DFT results

With RPBE, we obtain for Mn replacing Al at the Σ = 3 (112)[1$\bar{1}$0] symmetrical tilt grain boundary in Cu3Au-type Al$_3$Sc (boundary loaded with 0.61 solute atoms per nm²) (remark: not checked against measurements; the functionals disagree on the sign) a segregation energy at the most favourable site relative to the corresponding bulk Al$_3$Sc site, negative if bound of 0.04 eV.